[LDA] antipolar orthorhombic (Pbca) ZrO2 with Ti on 6.25% of the cation sites, clamped to the polar phase's (111) plane at -2% biaxial strain, in its own lowest orientation, one quasi-random Zr30Ti2O64 cell (remark: not checked against measurements): energy relative to the polar orthorhombic Pca2_1 film = -19.9 meV per formula unit